DFT results

amorphous HfO2 on amorphous InGaZn4O7, O atom (bonded to 4 Hf at 2.05 to 2.63 Å; 1.7 Å into the amorphous HfO2 from the interface) in a stack; HSE06 ΔSCF (remark: atoms' shifts narrowly missed their lab check; one small model of the interface); O 1s chemical shift from the average binding energy in the bulk-like region of the amorphous HfO2 0.42 eV
monoclinic HfO2(001) on amorphous SiO2, O atom (bonded to 2 Si at 1.63 Å and 1 Hf at 2.79 Å; 4.2 Å from the defect's centre; 1.7 Å into the amorphous SiO2 from the interface) at an O vacancy (charge +2; 0.6 Å into the amorphous SiO2 from the interface) in a stack; r2SCAN ΔSCF on HSE06 geometries (remark: atoms' shifts narrowly missed their lab check; one small model of the interface); O 1s chemical shift relative to the same atom in the absence of the defect 2.44 eV
amorphous indium gallium zinc oxide with an atomic ratio of In:Ga:Zn = 10:1:1, O atom (neighbours In at 2.04 Å (which has 5 O), In at 2.11 Å (5 O), In at 2.14 Å (5 O); 2.62 Å from the defect) at an O vacancy (charge +2; the missing O was bonded to 4 In; nearest metals In at 2.1 Å, In at 2.4 Å, In at 2.4 Å, In at 2.7 Å and In at 3.6 Å); HSE06 ΔSCF on r2SCAN geometries (remark: not checked against measurements; a learned potential made the glass; without the cell's charged background, about 0.2 eV higher per unit of positive charge); O 1s XPS binding energy shift vs. the mean over O atoms in the defect-free film -0.22 eV
amorphous indium gallium zinc oxide with an atomic ratio of In:Ga:Zn = 2:1:2, O atom (neighbours Zn at 1.94 Å (which has 4 O), Zn at 1.95 Å (5 O), Zn at 1.96 Å (4 O), Zn at 2.02 Å (4 O)), melt-quench model no. 5, without defects; LAK ΔSCF on r2SCAN geometries (remark: not checked against measurements; a learned potential made the glass); O 1s XPS binding energy shift vs. the mean over O atoms in the defect-free film 0.20 eV
β-Ga2O3, Ca_Ga–Sn_Ga, charge 0, on the Ga site with 6 O at 1.94 to 2.07 Å, atom: O with 2 Ga at 1.87 to 2.07 Å, 1 Sn at 2.07 Å and 1 Ca at 2.30 Å, 2.1 Å from the defect; r2SCAN ΔSCF (remark: such values missed their lab check); O 1s core-level shift relative to the same site in the perfect crystal 0.01 eV; O 1s core-level binding energy shift relative to the average over O sites in the perfect crystal 0.11 eV; initial-state component of the oxygen 1s XPS chemical shift, referenced to the same crystallographic site in the defect-free host -0.09 eV; core-hole screening component of the oxygen 1s XPS chemical shift vs. the same crystallographic site in the defect-free crystal 0.10 eV
monoclinic ZrO2(010) between TiN(001) electrodes with 5.5 more O per nm², O atom (bonded to 1 Ti at 1.92 Å and 2 Zr at 2.02 to 2.27 Å; 2.8 Å from the defect's centre; 2.1 Å into the monoclinic ZrO2(010) from the electrode's outer plane) at C on N's site (in the electrode's outer plane) in a stack; LAK ΔSCF on r2SCAN geometries (remark: atoms' shifts narrowly missed their lab check; one small model of the interface; the shift's zero is unsure by a few tenths of an eV); ΔBE(O 1s) vs. the defect-free m-ZrO2(010) mean at 3–5.5 Å from the metal -0.59 eV
α-Al2O3 (0001) (hydroxylated, bridging OH: 15.3 nm⁻²), O atom (in C4H10O2Sb; bonded to C and Sb; accepting an H bond from O; one of 2 alike) of the adsorbed product of the step O-H* + Sb(OEt)3 → O-Sb(OEt)2* + EtOH, surface concentration Γ = 0.73 nm⁻²; r2SCAN ΔSCF on r2SCAN+rVV10 geometries (remark: not checked against measurements; the product may have lower forms; less sure, as electrons probably drifted into a level that the hole pulls down); core-level O 1s binding-energy shift (relative to O bonded to C and Sb in gaseous Sb(OEt)3) -1.57 eV; final-state (screening) part of the O 1s shift (relative to O bonded to C and Sb in gaseous Sb(OEt)3) -0.85 eV
Al2O3/Si(001), O atom (bonded to 2 Al at 1.69 to 1.71 Å with an angle of 121°; 3.2 Å from the defect's centre; 2.4 Å into the amorphous Al2O3 from the interface) at a Si dangling bond (backed by two Si and one O) (charge 0; spin moment 1 μB; 0.6 Å into the Si from the interface) in a stack; r2SCAN ΔSCF on HSE06 geometries (remark: atoms' shifts narrowly missed their lab check; one small model of the interface; the mean of any spin-split line); O 1s CLS vs. mean BE inside defect-free a-Al2O3 -1.25 eV
amorphous gallium zinc oxide with an atomic Ga:Zn ratio of 1:5, O atom (neighbours Ga at 1.80 Å (which has 3 O), Zn at 2.06 Å (4 O), Zn at 2.11 Å (4 O), Zn at 2.16 Å (4 O); 2.41 Å from the defect) at an O vacancy (charge +2; the missing O was bonded to 2 Ga and 1 Zn; nearest metals Ga at 1.9 Å, Zn at 2.2 Å, Zn at 3.3 Å, Zn at 3.5 Å and Zn at 3.5 Å); r2SCAN ΔSCF (remark: not checked against measurements; a learned potential made the glass; includes a lasting rearrangement of the glass; without the cell's charged background, about 0.2 eV higher per unit of positive charge); O 1s XPS binding energy shift vs. the mean over O atoms in the defect-free film 0.56 eV
ZrSiO4 (space group I41/amd), P on Si's site, charge -1, atom: O with 1 P at 1.56 Å and 2 Zr at 2.22 to 2.26 Å, 1.6 Å from the defect; HSE06 ΔSCF on r2SCAN geometries (remark: such values missed their lab check); O 1s XPS chemical shift relative to the defect-free host 0.25 eV
amorphous In-Zn oxide (In:Zn = 2:1), O atom (of a hydroxyl; neighbours In at 2.21 Å (which has 6 O), In at 2.30 Å (5 O), In at 2.37 Å (6 O); H at 0.970 Å; 0.97 Å from the defect) at interstitial H (charge +1; as a hydroxyl; nearest metals In at 2.6 Å, In at 2.6 Å, In at 2.9 Å, In at 3.4 Å and In at 3.5 Å); LAK ΔSCF on r2SCAN geometries (remark: a learned potential made the glass; without the cell's charged background, about 0.2 eV higher per unit of positive charge); O 1s XPS binding energy shift vs. the mean over O atoms in the defect-free film 2.02 eV
ordered Hf0.5Zr0.5O2 (space group Pc), Ga_Hf–Ta_Hf, polar orthorhombic phase, Hf and Zr in alternate (001) planes, charge 0, atom: O with 1 Ga at 2.06 Å, 2 Zr at 2.17 to 2.36 Å and 1 Ta at 2.21 Å, 2.1 Å from the defect; HSE06 ΔSCF on r2SCAN geometries (remark: such values missed their lab check); O 1s core-level shift relative to the same site in the perfect crystal -0.17 eV; O 1s core-level binding energy shift relative to the average over O sites in the perfect crystal 0.06 eV
Ti3AlC(001)–amorphous HfO2–Ti3AlC(001) junction, O atom (bonded to 1 Ti at 2.04 Å and 2 Hf at 2.04 to 2.08 Å; 2.4 Å from the defect's centre; 2.2 Å into the amorphous HfO2 from the electrode's outer plane) at interstitial H (0.9 Å outside the electrode's outer plane) in a stack; LAK ΔSCF on r2SCAN geometries (remark: atoms' shifts narrowly missed their lab check; one small model of the interface; the stack's own moments are left out); O 1s chemical shift relative to the same atom in the absence of the defect -0.19 eV
amorphous ZrO2 on amorphous Al2O3, O atom (bonded to 3 Zr at 2.04 to 2.23 Å; 2.0 Å from the defect's centre; 1.0 Å into the amorphous ZrO2 from the interface) at an O vacancy (charge +2; 1.8 Å into the amorphous ZrO2 from the interface) in a stack; r2SCAN ΔSCF on HSE06 geometries (remark: atoms' shifts narrowly missed their lab check; one small model of the interface; includes a wider rearrangement of the stack); O 1s chemical shift relative to the same atom in the absence of the defect 0.70 eV
rhombohedral LaAlO3 (space group R-3c), Hf on Al's site next to a vacancy of O, charge +1, atom: O with 1 Al at 1.86 Å, 1 Hf at 2.01 Å and 4 La at 2.59 to 2.93 Å, 2.0 Å from the defect; HSE06 ΔSCF on r2SCAN geometries (remark: such values missed their lab check); O 1s XPS chemical shift relative to the defect-free host 0.46 eV
amorphous indium gallium zinc oxide with an atomic ratio of In:Ga:Zn = 4:1:1, O atom (of a hydroxyl; neighbours Ga at 2.12 Å (which has 5 O), In at 2.19 Å (6 O), In at 2.29 Å (6 O); H at 0.986 Å; 0.99 Å from the defect) at interstitial H (charge +1; as a hydroxyl; nearest metals Ga at 2.7 Å, Ga at 2.7 Å, In at 2.8 Å, In at 2.8 Å and In at 3.0 Å); r2SCAN ΔSCF (remark: a learned potential made the glass; without the cell's charged background, about 0.2 eV higher per unit of positive charge); O 1s XPS binding energy shift vs. the mean over O atoms in the defect-free film 1.09 eV
amorphous In-Ga-Zn oxide (In:Ga:Zn = 1:2:1), O atom (of a hydroxyl; neighbours Ga at 1.93 Å (which has 5 O), Ga at 1.93 Å (4 O); H at 0.970 Å; 0.97 Å from the defect) at interstitial H (charge +1; as a hydroxyl; nearest metals Ga at 2.5 Å, Ga at 2.5 Å, Zn at 2.9 Å, In at 3.0 Å and In at 4.0 Å); HSE06 ΔSCF on r2SCAN geometries (remark: a learned potential made the glass; includes a lasting rearrangement of the glass; without the cell's charged background, about 0.2 eV higher per unit of positive charge); O 1s XPS binding energy shift vs. the mean over O atoms in the defect-free film 2.14 eV
amorphous indium gallium zinc oxide with an atomic ratio of In:Ga:Zn = 3:2:1, O atom (neighbours In at 2.09 Å (which has 5 O), In at 2.09 Å (5 O), Zn at 2.17 Å (5 O), In at 2.39 Å (7 O)), melt-quench model no. 6, without defects; LAK ΔSCF on r2SCAN geometries (remark: not checked against measurements; a learned potential made the glass); O 1s XPS binding energy shift vs. the mean over O atoms in the defect-free film 0.13 eV
amorphous indium gallium zinc oxide with an atomic ratio of In:Ga:Zn = 1:1:2, O atom (of a hydroxyl; neighbours In at 2.18 Å (which has 6 O), In at 2.19 Å (6 O); H at 0.967 Å; 0.97 Å from the defect) at an O vacancy holding two H (charge +2; as one H on metal and a hydroxyl; the missing O was bonded to 1 Ga and 2 Zn; nearest metals Ga at 1.9 Å, Zn at 2.0 Å, Zn at 2.5 Å, Ga at 3.3 Å and Zn at 3.4 Å); LAK ΔSCF on r2SCAN geometries (remark: a learned potential made the glass; without the cell's charged background, about 0.2 eV higher per unit of positive charge); O 1s XPS binding energy shift vs. the mean over O atoms in the defect-free film 1.30 eV
α-cristobalite SiO2(101) with 4.9 single silanols per nm², O atom (in C2H7O3Si; bonded to O and Si) of the adsorbed product of the step O-SiHMe2* + O3 → O-SiMe2(OOOH)* (earlier: SiH2Me2 binds at O-H and loses H as H2), coverage 0.61 per nm²; HSE06 ΔSCF on r2SCAN+rVV10 geometries (remark: not checked against measurements; the product may have lower forms); O 1s binding energy shift relative to O bonded to O in gas-phase O3 -3.19 eV
hydroxylated (-111) surface of monoclinic HfO2 (2.3 terminal OH/nm², 2.3 bridging OH/nm², 2.3 H2O/nm²), O atom (in C5HF6O2; bonded to C; accepting 2 H bonds from O) of reacted hexafluoroacetylacetone (enol) (split into C5HF6O2 (on Hf) and H (on O)), surface concentration Γ = 0.76 nm⁻²; r2SCAN ΔSCF on r2SCAN+rVV10 geometries (remark: not checked against measurements; other products may be lower); O 1s XPS binding-energy shift relative to O bonded to C in gaseous 1,1,1,5,5,5-hexafluoro-2,4-pentanedione -2.07 eV; initial-state part of the O 1s shift (relative to O bonded to C in gaseous Hhfac) -0.76 eV; final-state part of the O 1s core-level shift relative to O bonded to C in gas-phase Hhfac -1.31 eV
rutile GeO2 (space group P4_2/mnm), Sb_Ge–V_O, charge +1, atom: O with 2 Ge at 1.86 Å and 1 Sb at 2.03 Å, 2.0 Å from the defect; HSE06 ΔSCF on r2SCAN geometries (remark: such values missed their lab check); O 1s XPS chemical shift relative to the defect-free host 0.21 eV
(OH + H)/Si(100)-(2×1) (one pair per dimer, all OH on one side of the row), O atom (in C4H12O4Ti; bonded to C and Ti, and to Si of the surface) of reacted Ti(OMe)4 (turned into C4H13O5Ti (with OH from the slab, on Si)), surface concentration Γ = 0.85 nm⁻²; r2SCAN ΔSCF on r2SCAN+rVV10 geometries (remark: not checked against measurements; the surface is metastable, as it has a lower form; other products may be lower); core-level O 1s binding-energy shift (relative to O bonded to C and Ti in gaseous Ti(OMe)4) 0.13 eV; initial-state part of the O 1s shift (relative to O bonded to C and Ti in gaseous Ti(OMe)4) 1.54 eV; final-state (screening) part of the O 1s shift (relative to O bonded to C and Ti in gaseous Ti(OMe)4) -1.41 eV
amorphous In-Ga oxide (In:Ga = 1:5), O atom (neighbours Ga at 1.81 Å (which has 4 O), Ga at 2.03 Å (6 O), Ga at 2.05 Å (5 O), Ga at 2.19 Å (5 O); 2.34 Å from the defect) at an O vacancy (charge +2; the missing O was bonded to 3 Ga; nearest metals Ga at 2.1 Å, Ga at 2.5 Å, Ga at 2.8 Å, Ga at 3.1 Å and Ga at 3.2 Å); r2SCAN ΔSCF (remark: not checked against measurements; a learned potential made the glass; without the cell's charged background, about 0.2 eV higher per unit of positive charge); O 1s XPS binding energy shift vs. the mean over O atoms in the defect-free film 0.37 eV
amorphous In-Ga-Zn oxide (In:Ga:Zn = 1:4:1), O atom (neighbours Ga at 1.90 Å (which has 4 O), Ga at 1.92 Å (4 O), In at 2.08 Å (4 O); 2.44 Å from the defect) at an O vacancy (charge 0; the missing O was bonded to 3 Ga; nearest metals Ga at 1.4 Å, Ga at 1.7 Å, Ga at 2.0 Å, Ga at 3.3 Å and Ga at 3.7 Å); r2SCAN ΔSCF (remark: not checked against measurements; a learned potential made the glass; includes a lasting rearrangement of the glass); O 1s XPS binding energy shift vs. the mean over O atoms in the defect-free film 0.58 eV
amorphous indium gallium zinc oxide with an atomic ratio of In:Ga:Zn = 1:3:2, O atom (of a hydroxyl; neighbours Ga at 2.02 Å (which has 3 O), Zn at 2.03 Å (5 O), Ga at 2.12 Å (5 O); H at 0.997 Å; 1.0 Å from the defect) at interstitial H (charge -1; as a hydroxyl; nearest metals Ga at 2.5 Å, Zn at 2.5 Å, Zn at 2.6 Å, Ga at 2.7 Å and In at 2.9 Å); HSE06 ΔSCF on r2SCAN geometries (remark: a learned potential made the glass; metals trap two of the electrons, and in HSE06 such forms are almost never as stable as charge +1; includes a lasting rearrangement of the glass; without the cell's charged background, about 0.2 eV higher per unit of positive charge); O 1s XPS binding energy shift vs. the mean over O atoms in the defect-free film 0.33 eV
HfO2 with an interfacial layer of SiO2 on Si0.75Ge0.25(001) strained to match silicon, added O atom (bonded to 1 H at 0.96 Å and 1 Si at 1.66 Å with an angle of 117°; 0.8 Å into the amorphous SiO2 from the Si0.75Ge0.25/SiO2 interface at the channel's lower face) at a Si dangling bond (backed by two Ge and one Si) with added OH (charge 0; 0.3 Å into the amorphous SiO2 from the Si0.75Ge0.25/SiO2 interface at the channel's lower face) in a stack; r2SCAN ΔSCF on HSE06 geometries (remark: atoms' shifts narrowly missed their lab check; one small model of the interface; the alloy is an ordered stand-in); O 1s core-level shift relative to the mean binding energy inside the defect-free amorphous SiO2 on the channel's upper face -0.23 eV
HfO2 on InGaZnO4 (both amorphous), added O atom (bonded to 3 Hf at 2.03 to 2.28 Å; 5.7 Å into the amorphous HfO2 from the interface) at interstitial O (charge -2; 5.8 Å into the amorphous HfO2 from the interface) in a stack; PBEsol ΔSCF on HSE06 geometries (remark: atoms' shifts narrowly missed their lab check; one small model of the interface; includes a wider rearrangement of the stack; atoms move off their sites); O 1s CLS vs. mean BE inside defect-free a-HfO2 -0.45 eV; O 1s core-level shift in the initial-state approximation, relative to the average for atoms inside the amorphous HfO2 in the absence of the defect -0.40 eV; final-state shift ΔE_FS(O 1s) vs. the mean line inside a-HfO2 without the defect -0.05 eV
HfO2/Si(001), O atom (bonded to 1 H at 0.97 Å, 1 Si at 1.76 Å and 1 Hf at 2.22 Å; bonded to the added H; 0.8 Å into the amorphous HfO2 from the interface) at an O vacancy with added H (charge +3; 0.5 Å into the amorphous HfO2 from the interface) in a stack; HSE06 ΔSCF (remark: atoms' shifts narrowly missed their lab check; one small model of the interface; includes a wider rearrangement of the stack; atoms move off their sites; the passivant doesn't stay bonded at the defect); O 1s CLS vs. mean BE inside defect-free a-HfO2 3.28 eV
amorphous indium gallium oxide with an atomic In:Ga ratio of 1:2, O atom (neighbours Ga at 1.92 Å (which has 5 O), In at 2.13 Å (6 O), In at 2.14 Å (6 O), In at 2.38 Å (6 O)), melt-quench model no. 3, without defects; HSE06 ΔSCF on r2SCAN geometries (remark: not checked against measurements; a learned potential made the glass); O 1s XPS binding energy shift vs. the mean over O atoms in the defect-free film -0.47 eV
Al2O3 on SiO2 (both amorphous), O atom (bonded to 2 Si at 1.61 to 1.62 Å with an angle of 122°; 3.4 Å from the defect's centre; 1.7 Å into the amorphous SiO2 from the interface) at interstitial H (charge -1; 3.8 Å into the amorphous SiO2 from the interface) in a stack; PBEsol ΔSCF on HSE06 geometries (remark: atoms' shifts narrowly missed their lab check; one small model of the interface; atoms move off their sites; includes this model's interface dipole; not converged with the cell's size); O 1s CLS vs. mean BE inside defect-free a-Al2O3 -0.42 eV; O 1s core-level shift in the initial-state approximation, relative to the average for atoms inside the amorphous Al2O3 in the absence of the defect -0.94 eV
amorphous In-Ga-Zn oxide (In:Ga:Zn = 2:3:1), O atom (of a hydroxyl; neighbours Ga at 1.90 Å (which has 5 O), In at 2.22 Å (6 O), In at 2.54 Å (4 O); H at 0.977 Å; 0.98 Å from the defect) at interstitial H (charge -1; as a hydroxyl; nearest metals Ga at 2.3 Å, In at 2.7 Å, In at 2.8 Å, In at 3.1 Å and Ga at 3.2 Å); HSE06 ΔSCF on r2SCAN geometries (remark: a learned potential made the glass; it may ionize in a larger cell; metals trap two of the electrons, and in HSE06 such forms are almost never as stable as charge +1; without the cell's charged background, about 0.2 eV higher per unit of positive charge); O 1s XPS binding energy shift vs. the mean over O atoms in the defect-free film 1.63 eV